- Bi6Ti3RuO18(010) surface in P1, no. 1, top layer 3 O (out of 4 O), then 2 O and 3 Bi and, on the other side, top layer O (out of 4 O), then 2 O: DFT (r2SCAN) average surface energy of the two slab faces 0.97 J m⁻², average tensile surface stress (τ11 + τ22)/2 -0.2 N/m
- BeSeO3·H2O in P212121, no. 19, vacant O site, site 4a at 0.23 0.42 0.14: r2SCAN with HSE06 band edges (remark: further charges may be stable) (+2/0) charge transition level above the VBM 2.58 eV, (+2/0) charge transition level below the CBM 4.00 eV
- YRh2Ge2(101) surface in I4/mmm, no. 139, top layer Y, then Rh: DFT (r2SCAN) work function φ 2.8 eV
- ZnPt3O6 in Cmmm, no. 65, Pt–Zn exchange defect, charge: 0: DFT (r2SCAN) ΔE for site exchange of a nearby atom pair 1.42 eV